DFT results

## HfSn3Se2S6, 2D form
PBE results
remark: doubtful: it includes the strain energy of another functional's geometry
E_mix (reference: HfSn3Se8 and HfSn3S8 sheets of the same type): 7.002 meV/atom